Formula; Space group; Case; Functional; Remark; Result; experiment
TiNb3Mo2C3; P3m1; point defect N(C) (next to 3 Mo and 3 Nb), 16.7% N; r²SCAN; -; density of states within about 0.4 eV of the Fermi level 0.507 states/eV per atom; -
CoRu; -; (001) surface slab, about 12 Å thick, with Al for the outermost Ru; r²SCAN; -; "density of states within about 0.2 eV of the Fermi level 1.002 states/eV per atom; spin polarisation near the Fermi level -7.96 %; largest spin moment on one atom 1.807 μB"; -
BaSrZrTiO6; Pmmm; -; PBE+U; doubtful: the cell and its end members may not have kept one structure; energy of mixing from Ba2ZrTiO6 and Sr2ZrTiO6 in the P4/mmm structure 2.368 meV/atom; -
AlIn2F9; P-3m1; -; PBEsol; -; electron effective mass 0.48 electron masses; -
TiNbB4; P6/mmm; S substituting for B, 1 in 16; r²SCAN; -; density of states within about 0.4 eV of the Fermi level 0.337 states/eV per atom; -
Na3AuS2; R-3c; point defect Mn(Au), 1 in 4; PET-OMat-S (machine-learned potential); -; substitution energy 1.32 eV; -
W4SSe7; P3m1; point defect V(W)⁰ (site 2 of 4), 36-atom cell; PBE+D3(BJ); doubtful; "net spin moment of the cell 0.374 μB; largest spin moment on one atom 0.045 μB"; -
β-GaN(110) slab; -; 4.8 Å film; PBEsol+D3; -; electron affinity 4.30 eV; GaN (P63mc): electron affinity = 4.11 eV (n-type)